CuF6Pt in P-1; r2SCAN; compression modulus: 45 GPa
Cu2La2O5 in P-1; r2SCAN; compression modulus: 145 GPa